Calculated properties

[rev-vdW-DF2] substitutional Mg on the Ta site 3.7 Å below the N-terminated ε-TaN(10-11) surface: z(Mg) − z(top atoms of clean surface) = -3.70 angstrom, Mg displacement from the ideal lattice site = 0.01 angstrom, closest magnesium–nitrogen contact distance = 2.17 angstrom, closest magnesium–tantalum contact distance = 2.91 angstrom, net Bader charge of Mg = 1.63 e, largest shift in a host atom's position = 0.07 angstrom